First-principles data

a learned potential, quasi-harmonic to first order, on a structure that the potential relaxed and DFT didn't gives LaZn9Al2 in I4_1/amd, tetragonal an αL (directional avg., 300 K, ML potential) of 20.6 10⁻⁶/K, a mean Grüneisen constant at 300 K using a machine-learned force field of 2.02, a thermal pressure coefficient αK_T at 300 K (MLIP) of 4.80 MPa/K, an a-axis CTE at 300 K (MLIP) of 21.0 10⁻⁶/K, a linear thermal expansivity parallel to b at T = 300 K (machine-learned force field) of 21.0 10⁻⁶/K and a linear thermal expansion coefficient αc at 300 K calculated with a machine learning interatomic potential of 19.8 10⁻⁶/K.
a learned potential, quasi-harmonic to first order, on a structure that the potential relaxed and DFT didn't gives ScOs3B4 in Cmcm, orthorhombic an αL (directional avg., 300 K, ML potential) of 5.4 10⁻⁶/K, a linear thermal expansivity α averaged over 300–1000 K with a machine-learned force field of 6.5 10⁻⁶/K, a mean Grüneisen constant at 300 K using a machine-learned force field of 1.62, a thermal pressure coefficient αK_T at 300 K (MLIP) of 4.73 MPa/K, an a-axis CTE at 300 K (MLIP) of 7.4 10⁻⁶/K and a linear thermal expansivity parallel to b at T = 300 K (machine-learned force field) of 3.8 10⁻⁶/K.
a learned potential, quasi-harmonic to first order, on a structure that the potential relaxed and DFT didn't gives FeCo4Ga in P3m1 an αL (directional avg., 300 K, ML potential) of 10.4 10⁻⁶/K, a linear thermal expansivity α averaged over 300–1000 K with a machine-learned force field of 11.1 10⁻⁶/K, a mean Grüneisen constant at 300 K using a machine-learned force field of 1.70, a thermal pressure coefficient αK_T at 300 K (MLIP) of 5.67 MPa/K, an a-axis CTE at 300 K (MLIP) of 10.3 10⁻⁶/K and a linear thermal expansivity parallel to b at T = 300 K (machine-learned force field) of 10.3 10⁻⁶/K.